formula; symmetry; case; functional; remark; result
layered hexagonal (held flat) AlN with B on 4.17% of the cation sites; -; clamped to the wurtzite phase's (0001) plane at +3% biaxial strain, one quasi-random Al46B2N48 cell; HSE06 on r2SCAN+rVV10 geometries; this method missed its lab check; calculated band gap Eg (counting any defect levels) 4.56 eV
gaseous AlCl2(NHMe); -; name: dichloro(methylamido)aluminium; B2GP-PLYP-D3(BJ)//ωB97X-D3(BJ); not checked against measurements; "adiabatic IE 8.99 eV; adiabatic electron affinity 0.59 eV; anion VDE 1.73 eV"
single W adatom on monolayer h-BN; -; -; r2SCAN+rVV10; -; "nearest B neighbor distance in the transition-state geometry of the most favorable hop 2.80 Å; hTS of the easiest hop (zero at the clean surface's outermost atom) 2.81 Å; Bader charge at the saddle point of the lowest-barrier hop 0.08 e; magnitude of the adatom's Hirshfeld spin moment at the transition state of the lowest-barrier hop 5.59 Bohr magnetons"
H interstitial in an amorphous In-Ga mixed oxide (In:Ga = 1:5 by moles of metal); -; Δμ = 0 relative to ½H2, EF = CBM, sample 5 with 180 atoms; hybrid DFT (HSE06); "a learned potential made the glass; the activation energy is too high, to judge by measurements"; E_f + Em (lowest formation energy, long-range migration barrier), q = +1 0.86 eV
2,2,6,6-tetramethyl-3,5-heptanedione (enol) adsorbed on amorphous Si3N4 with 4.3 NH2 and 4.3 NH per nm²; -; molecular adsorption, coverage 0.43 nm⁻²; HSE06-D3//r2SCAN+rVV10; "not checked against measurements; one small patch, and a learned potential made the glass; the surface is metastable, as it has a lower form; at best metastable, as a reacted form is lower in r2SCAN+rVV10"; adsorption energy E_ads (negative = exothermic) -0.91 eV
amorphous SiO2 film surface with an areal OH density of 4.1/nm²; -; "reaction Ru(tmm)(CO)3 → Ru(tmm)(CO)2* + CO (Ru(tmm)(CO)3 = tricarbonyl(trimethylenemethane)ruthenium) at a full inhibitor layer of butanoic acid (bound by nPrCOOH + OH* → C4H7O2* + H2O; 3.4 per nm²), in-plane cell area 1.45 nm²"; rev-vdW-DF2//r2SCAN+rVV10; "not checked against measurements; one patch of a glass that a learned potential made; the separated products may be too high; the slab has a lower form"; overall energy change of reaction from isolated reactants to isolated products 1.65 eV
amorphous InGaZnO4 of low density (5.53 g/cm³); -; "In atom (bonded to 6 O; 2.53 Å from the defect) at interstitial H (charge -1; as H on metal; nearest metals Ga at 1.6 Å, In at 2.5 Å, In at 2.5 Å, Zn at 2.6 Å and Ga at 2.6 Å)"; HSE06 on r2SCAN geometries; "such values missed their lab check, which had only other elements; a learned potential made the glass; usually not the lowest form at this charge"; QCC C_Q for In-115 148 MHz
gas-phase reaction Ni(allyl) → Ni + allyl; -; -; B2GP-PLYP-D3(BJ)//ωB97X-D3(BJ); not checked against measurements; energy required to break the bond at T = 0 K 1.92 eV
one added water molecule (whole or as two hydroxyls) in amorphous In-Ga oxide (In:Ga = 2:1); -; at a site beside a void where it rests at charge 0 as two hydroxyls, with O bonded to Ga at 1.88 Å, Ga at 1.98 Å, and O bonded to In at 2.14 Å, In at 2.20 Å, Fermi level at the conduction band minimum, against water vapour; HSE06 (relaxed in HSE06); "a learned potential made the glass; not checked against measurements, and a related check on crystals missed; without dispersion; one site in one model"; formation energy in charge state 0 -1.32 eV
Ca2 Ge1 Pd2; Fdd2; r²SCAN geometry, c < a < b setting; DFT (PBEsol); -; "specific Sharvin conductance, (001) plane 0.104 ×10¹⁵ S/m²; specific Sharvin conductance, (100) plane 0.171 ×10¹⁵ S/m²; specific Sharvin conductance, (010) plane 0.207 ×10¹⁵ S/m²; specific Sharvin conductance, (110) plane 0.189 ×10¹⁵ S/m²; specific Sharvin conductance, (101) plane 0.124 ×10¹⁵ S/m²; specific Sharvin conductance, (011) plane 0.123 ×10¹⁵ S/m²"
platinum (111) surface, bare before adsorption, with 3.7 × 10¹⁴ Br atoms/cm² adsorbed; -; 0.80 nm² slab cell; r2SCAN+rVV10; r2SCAN+rVV10's magnetism here may be an artefact; number of broken back bonds per cell 0.0
distorted, bare (100) slab of cubic TaN; -; C atom (bonded to H and 2 C, and to Ta of the surface) of intact adsorbed acetylacetone (enol), adsorbed at a surface density of 0.65 × 10¹⁴ per cm²; r2SCAN+rVV10; "the thin slab distorts; the surface is metastable, as it has a lower form; at best metastable, as a reacted form is lower"; "C-H bond distance 1.09 Å; shortest C–C bond length 1.38 Å; max. C-C bond distance 1.49 Å; adsorbate–surface C–Ta bond length 2.78 Å; z − z(top heavy atom of the adsorbate-free surface) 1.8 Å"
silicon-doped Hf0.5Zr0.5O2 in the polar Pca2_1 phase, Si on 6.25% of cation sites; -; (111) layer under equibiaxial strain of -2%, one Hf15Zr15Si2O64 special quasi-random cell, domain-wall-free switching with interchange of spacer and polar sublayers; DFT (r2SCAN); "the same calculation in r2SCAN+rVV10 missed its lab check; real films switch at far lower fields"; "forward intrinsic coercive field (maximum-slope estimate from the switching path) 11.5 MV/cm; Ec,int from the path's maximum slope, backward direction 9.6 MV/cm"
a-In-Zn-O (cation ratio In:Zn = 1:3); -; "O atom (bonded to 1 In and 3 Zn; 3.24 Å from the defect) at an O vacancy (charge 0; the missing O was bonded to 1 In and 3 Zn; nearest metals Zn at 1.8 Å, Zn at 1.8 Å, Zn at 1.8 Å, In at 2.2 Å and Zn at 3.1 Å)"; LAK on r2SCAN geometries; "such values missed their lab check; a learned potential made the glass; includes a lasting rearrangement of the glass"; ¹⁷O QCC (C_Q) 1.59 MHz
lone tantalum (Ta) atom on free-standing monolayer h-BN with a six-atom vacancy (one ring) singly H-terminated at each of 6 rim atoms; -; -; HSE06+rVV10 on r2SCAN+rVV10 geometries; the same calculation in r2SCAN+rVV10 missed its lab check; "energy at the penetration transition state, referenced to the free atom -1.18 eV; energy relative to an adatom on the pristine sheet at the transition state for passing through -0.50 eV"
H2O2* dissociation to 2 OH* on Rh(111); -; -; rev-vdW-DF2; the saddle is mainly another motion than the bond's breaking; "dTS(O–O) of the breaking bond 1.52 Å; imaginary frequency of the transition state (magnitude, rigid slab) 81 cm⁻¹; net charge on the adsorbate at the saddle point (Bader partitioning) -0.01 e; E_ZPE(TS) − E_ZPE(IS) -0.01 eV"
Ir; Fm-3m; H_i, energetically preferred site, H with 6 neighboring Ir; DFT (r2SCAN); rough, from a coarse k-mesh; relaxation volume 2.7 Å^3
bare monoclinic HfO2(001); -; "F atom (in F5W; bonded to W; one of 2 alike) of reacted WF6 (split into F5OW (with O from the slab, on Hf) and F (on Hf)), coverage 0.95 per nm²"; r2SCAN on r2SCAN+rVV10 geometries; "the surface is metastable, as it has a lower form; other products may be lower; less sure, as electrons probably drifted into a level that the hole pulls down"; "Q_Bader of F (final state, incl. core-hole charge) 0.07 e; Bader electrons gained by the adsorbate upon core-hole creation (overestimates the charge transfer) 0.35"
the gas-phase reaction AsH2(NEtMe) → AsH3 + MeN=CHMe; -; -; PBE0-D3(BJ); not checked against measurements; "heat of reaction at 298 K (ΔH, negative if exothermic) 46.9 kJ/mol; entropy of reaction at 298 K and 1 bar 156 J/(mol K)"
clean (0001) surface of Ru; -; "reaction NMe2* → MeN=CH2* + H* (ligand's decomposition on a metal; following HNMe2 → NMe2* + H), in-plane supercell area 1.01 nm²"; r2SCAN+rVV10; -; "barrier height 0.44 eV; barrier for the reverse reaction 0.77 eV"
reaction 3/13 Al3Ti(s) + Ti(CH3)Cl3(g) → 9/13 AlCl3(s) + TiC(s) + 3/13 TiCl4(g) + 3/2 H2(g); -; -; rev-vdW-DF2; this method missed its lab check, putting depositions too far uphill; "electronic energy of reaction -1.64 eV; Gibbs free energy change at 200 °C for gaseous reactants and products each at 1 bar -1.83 eV; Gibbs free energy change at 300 °C for gaseous reactants and products each at 1 bar -1.82 eV; Gibbs free energy change at 400 °C for gaseous reactants and products each at 1 bar -1.82 eV"
bare W(110); -; "dicarbonyl(methylcyclopentadienyl)(nitrosyl)molybdenum adsorbed on a full inhibitor layer of butanethiol (bound by BuSH → C4H9* + S* + ½ H2; 2.7 per nm²), 1.48 nm² cell"; r2SCAN+rVV10; -; "shortest hydrogen–sulfur distance, from the molecule to an inhibitor 2.69 Å; precursor Mo height above the top non-hydrogen atom of the undisturbed layer 1.7 Å; Bader net charge of the adsorbate -0.02 e"
3C-SiC; F-43m; Pd_Si; DFT (r2SCAN); -; "Bader charge on Pd for defect charge state q = +2 0.52 e; Bader charge on Pd for defect charge state q = +1 0.47 e; Bader charge on Pd for defect charge state q = 0 0.41 e; Bader charge on Pd for defect charge state q = -1 0.34 e"
Co(CO)3···Si2H6 precursor complex on the gas-phase oxidative-addition pathway to Co(SiH3)2(CO)3; -; total electron spin 1/2; r2SCAN-D4//ωB97X-D3(BJ); not checked against measurements; H(298 K) − ΣH(free reactants, 298 K) -77.1 kJ/mol
gas-phase reaction NCl3 → NCl2 + Cl; -; -; a collision-limit estimate on PBE0-D3(BJ); not checked against measurements; "common logarithm of an upper bound on the high-pressure-limit rate constant in s⁻¹ at 200 °C 2.3; common logarithm of an upper bound on the high-pressure-limit rate constant in s⁻¹ at 300 °C 4.9; common logarithm of an upper bound on the high-pressure-limit rate constant in s⁻¹ at 400 °C 6.7"
otherwise H-covered Ge(001)-2×1; -; band of the antisymmetric Si-H stretch of SiH3 bonded to Ge (4 modes per cell) at the reacting site after the step Si2H6(g) → SiH3* + SiH3* (at the two atoms of one dimer (bare Ge and bare Ge)), 2.6 nm² cell; r2SCAN+rVV10; the product may have lower forms; "mean harmonic wavenumber weighted by IR intensity 2213 cm⁻¹; Morse-corrected vibrational frequency 2135 cm⁻¹; harmonic wavenumber ν̃ of the deuterated analogue (D instead of H) 1599 cm⁻¹"
gaseous Mo(NtBu)2F2; -; name: bis(tert-butylimido)difluoromolybdenum; binary-encounter-Bethe (BEB) theory on Hartree-Fock orbitals with an ωB97M-V threshold; "not checked against measurements; Hartree-Fock's electronic state may differ from DFT's"; "total EI cross section (70 eV) 28.5 Å²; total EI cross section (100 eV) 28.5 Å²; total EI cross section (200 eV) 23.6 Å²; total EI cross section (500 eV) 14.3 Å²; total EI cross section (1000 eV) 8.77 Å²"
gaseous MgMeCl⁺; -; doublet, cation of: chloro(methyl)magnesium; ωB97X-D3(BJ); -; "Hirshfeld charge on Mg 0.92 e; Hirshfeld partial charge on the methyl (Me) ligand 0.33 e; Hirshfeld charge on Cl -0.25 e; integrated spin density on the Mg atom (Hirshfeld partitioning) 0.15; Hirshfeld spin population on CH₃ 0.81; integrated spin density on the Cl atom (Hirshfeld partitioning) 0.04"
the reaction H2O* → OH* + H* on Si-terminated hexagonal MoSi2(10-11); -; -; harmonic transition-state theory on RPBE//rev-vdW-DF2; -; "log₁₀ of the forward rate constant kf (s⁻¹) at 200 °C 8.9; log₁₀ of the forward rate constant kf (s⁻¹) at 300 °C 9.5; log₁₀ of the forward rate constant kf (s⁻¹) at 400 °C 9.9; log10 of the reverse rate coefficient in s⁻¹ per surface site at 300 °C, for unit coverages of the reacting species 1.0; log10 of the reaction probability per incident gas molecule at 300 °C -6.3"
Heusler ScPd2Sn; Fm-3m; r2SCAN-relaxed structure; r2SCAN + SOC; -; ρ₀ × λ, isotropic constant electron mean free path 14.1 ×10⁻¹⁶ Ω m²
AlN(10-10) surface with one terminal Al-F bond per top-layer Al and one terminal N-H bond per top-layer N; -; etch step *NH + HBr(g) → Br (on 1 Al) + *NH-H (HBr splitting its H-Br bond), A_cell = 0.93 nm²; HSE06-D3(BJ)//r2SCAN+rVV10; -; "calculated electronic band gap of the thin slab prior to the step, with surface states included 6.05 eV; slab valence band maximum (VBM) including surface states, relative to vacuum, before reaction -9.18 eV; slab LUMO energy vs. vacuum before the reaction step -3.14 eV; calculated thin-slab energy gap at the reaction saddle point, taking surface states into account 5.38 eV; calculated electronic gap of the thin slab model with surface-bound products, counting surface states 5.48 eV"
CuCl⁺ + PH3 + 2e⁻ channel in electron ionization of gas-phase CuCl(PH3); -; -; CCSD(T)//ωB97X-D3(BJ); not checked against measurements; thermochemical threshold at 0 K 11.98 eV